Simulation summary

1. monoclinic ZrO2, complex of C replacing O and Hf replacing Zr, charge +3, spin 1/2, on the O site with 3 Zr at a mean 2.09 Å, about C1 symmetry, nucleus: C with 2 O at 1.38 to 1.39 Å, 2 Zr at 2.33 to 2.64 Å and 1 Hf at 2.46 Å, part of the defect and with the most spin: r²SCAN on HSE06 geometries net spin on the atom (in its Voronoi cell) 0.518 electrons
2. Si-I, complex of Bi on a lattice site and Pt on a lattice site, charge 0, spin 1/2, about Cs symmetry, nucleus: Pt with 3 Si at 2.31 to 2.33 Å and 1 Bi at 2.65 Å, part of the defect and with the most spin: PBEsol on HSE06 geometries (remark: the ground state is unsure) net spin on the atom (in its Voronoi cell) 0.170 electrons